DFT results

- PdPt2Sb2 (R-3m), (10-11) surface, 10.3 Å film: HSE06 hybrid DFT calculated E_gap 0.00 eV
- Y2PdGe (P21/m): GGA-PBEsol calculated E_gap 0.00 eV
- Pb₄SnSe₂Te₃(010) surface (C2/m), 4.4 Å slab: HISS calculated E_gap 1.90 eV
- HfIrSn (F-43m), (110) surface, 4.5 Å film: GGA-PBEsol calculated E_gap 0.00 eV
- RhNiAl₂(110) surface (Fm3̄m), 8.3 Å slab: GGA-PBEsol calculated E_gap 0.00 eV
- Li2Ba2ZrS5 (C2/m), (010) surface, 4.0 Å film: r2SCAN+rVV10 calculated E_gap 2.82 eV
- VNiGe(010) surface (P2₁/m), 8.1 Å slab: HSE06 hybrid DFT calculated E_gap 0.00 eV
- Mg₂Ge₂Se₃Te₃ (Cm): r2SCAN+rVV10 calculated E_gap 0.00 eV
- Mg5Zr4 (I4/mmm), (101) surface, 7.6 Å film: HSE06 hybrid DFT calculated E_gap 0.00 eV
- Sc₄Ru₂PdGa(112̄0) surface (R3̄m), 6.8 Å slab: HSE06 hybrid DFT calculated E_gap 0.00 eV
- Ge₅S₂Se₂Te(112̄0) surface (R3m), 3.9 Å slab: HSE06 hybrid DFT calculated E_gap 1.57 eV
- ScZrSnC (P6̄m2): HSE03 calculated E_gap 0.00 eV
- TiTe4 (P4/mcc): HSE06 hybrid DFT calculated E_gap 0.00 eV
- Al₂BAs₃(100) surface (I4̄m2), 3.8 Å slab: HSE06 hybrid DFT calculated E_gap 1.89 eV
- Ca₂PbI₆ (P3̄1m): HSE06+D3 calculated E_gap 4.11 eV
- Mn₂Ga₂Ge (P3̄m1): HSE06 hybrid DFT calculated E_gap 0.00 eV